DFT results

Crystal, Space group, Functional, Result
tetragonal Cu2FeGeTe4, "I-42m, No. 121", r2SCAN+rVV10, mean Bader charge on copper atoms 0.20 e; mean Bader charge on iron atoms 0.69 e; mean Bader charge on germanium atoms 0.40 e; mean Bader charge on tellurium atoms -0.37 e
rhombohedral PtAg6, "R-3m, No. 166", r²SCAN, mean Bader charge on platinum atoms -0.50 e; mean Bader charge on silver atoms 0.08 e
monoclinic Ba3Fe2Ga2Al2O12, "P21, No. 4", r2SCAN+U, mean Bader charge on barium atoms 1.64 e; mean Bader charge on iron atoms 1.80 e; mean Bader charge on gallium atoms 1.91 e; mean Bader charge on aluminum atoms 2.56 e; mean Bader charge on oxygen atoms -1.45 e
Cr2VSe4, C2/m, r²SCAN, mean Bader charge on chromium atoms 1.24 e; mean Bader charge on vanadium atoms 1.25 e; mean Bader charge on selenium atoms -0.94 e
La6Co2Au, Immm, r²SCAN, mean Bader charge on lanthanum atoms 0.80 e; mean Bader charge on cobalt atoms -1.45 e; mean Bader charge on gold atoms -1.89 e
monoclinic Ba2PtGaN, "P21/m, No. 11", r2SCAN+rVV10, mean Bader charge on barium atoms 1.27 e; mean Bader charge on platinum atoms -1.45 e; mean Bader charge on gallium atoms 0.60 e; mean Bader charge on nitrogen atoms -1.69 e
Sc3Au4Zn, P4/mmm, r²SCAN, mean Bader charge on scandium atoms 1.67 e; mean Bader charge on gold atoms -1.36 e; mean Bader charge on zinc atoms 0.45 e
orthorhombic Cs2Cu(CO3)2, "Fdd2, No. 43", r2SCAN+U, mean Bader charge on cesium atoms 0.90 e; mean Bader charge on copper atoms 1.23 e; mean Bader charge on carbon atoms 2.34 e; mean Bader charge on oxygen atoms -1.29 e
monoclinic KAg2Br4, "C2/c, No. 15", r2SCAN+rVV10, mean Bader charge on potassium atoms 0.84 e; mean Bader charge on silver atoms 0.59 e; mean Bader charge on bromine atoms -0.51 e
orthorhombic Ca3Ni3Ge, "Cmcm, No. 63", r²SCAN, mean Bader charge on calcium atoms 1.28 e; mean Bader charge on nickel atoms -1.01 e; mean Bader charge on germanium atoms -0.81 e
cubic Nd3Ga, "Pm-3m, No. 221", r²SCAN, mean Bader charge on neodymium atoms 0.58 e; mean Bader charge on gallium atoms -1.75 e
alluaudite NaFe3(PO4)3, -, r2SCAN+U, mean Bader charge on sodium atoms 0.90 e; mean Bader charge on iron atoms 1.87 e; mean Bader charge on phosphorus atoms 3.88 e; mean Bader charge on oxygen atoms -1.51 e
YScCSe, P-3m1, r²SCAN, mean Bader charge on yttrium atoms 1.83 e; mean Bader charge on scandium atoms 1.77 e; mean Bader charge on carbon atoms -2.24 e; mean Bader charge on selenium atoms -1.36 e
hexagonal HfMn6Si6, "P6/mmm, No. 191", r²SCAN, mean Bader charge on hafnium atoms 1.66 e; mean Bader charge on manganese atoms 0.14 e; mean Bader charge on silicon atoms -0.42 e
Y8P3NS3, R-3m, r²SCAN, mean Bader charge on yttrium atoms 1.67 e; mean Bader charge on phosphorus atoms -2.11 e; mean Bader charge on nitrogen atoms -2.04 e; mean Bader charge on sulfur atoms -1.67 e
MgAuZn, P-62m, r²SCAN, mean Bader charge on magnesium atoms 1.60 e; mean Bader charge on gold atoms -1.79 e; mean Bader charge on zinc atoms 0.19 e
monoclinic Li2AgReCl8, "P2/m, No. 10", r2SCAN+rVV10, mean Bader charge on lithium atoms 0.92 e; mean Bader charge on silver atoms 0.80 e; mean Bader charge on rhenium atoms 1.88 e; mean Bader charge on chlorine atoms -0.56 e
rhombohedral Ti3Pd4, "R-3, No. 148", r²SCAN, mean Bader charge on titanium atoms 1.51 e; mean Bader charge on palladium atoms -1.13 e
tetragonal SrIr2As2, "I4/mmm, No. 139", r²SCAN, mean Bader charge on strontium atoms 1.43 e; mean Bader charge on iridium atoms -0.49 e; mean Bader charge on arsenic atoms -0.22 e
RbPbBr2Cl, I4/mcm, r2SCAN+rVV10, mean Bader charge on rubidium atoms 0.89 e; mean Bader charge on lead atoms 1.24 e; mean Bader charge on bromine atoms -0.69 e; mean Bader charge on chlorine atoms -0.75 e
monoclinic NbMnP, "P21/m, No. 11", r²SCAN, mean Bader charge on niobium atoms 1.13 e; mean Bader charge on manganese atoms 0.37 e; mean Bader charge on phosphorus atoms -1.50 e
CuAuTe2, I-42d, r2SCAN+rVV10, mean Bader charge on copper atoms 0.18 e; mean Bader charge on gold atoms -0.26 e; mean Bader charge on tellurium atoms 0.04 e
cubic MnNbF6, "Fm-3m, No. 225", r2SCAN+U, mean Bader charge on manganese atoms 1.71 e; mean Bader charge on niobium atoms 2.76 e; mean Bader charge on fluorine atoms -0.74 e
La3Y2TaN6, C2/m, r²SCAN, mean Bader charge on lanthanum atoms 1.58 e; mean Bader charge on yttrium atoms 1.92 e; mean Bader charge on tantalum atoms 2.45 e; mean Bader charge on nitrogen atoms -1.84 e